In2O [Pn-3m], at 2 GPa / PBE+D3(BJ) / average volume per atom 21.0 Å3/atom
AgPdSi2 [Cmcm] / PET-OMat-S (machine-learned potential) / average volume per atom 16.6 Å3/atom
W2MoO9 [Cmmm], [100]–[010] shear strain: +1.5% / PBE / computed minimum direct energy gap 0.548 eV
AgAu2Sn [Pmm2] / MACE-MPA-0 (machine-learned potential) / bulk modulus 81 GPa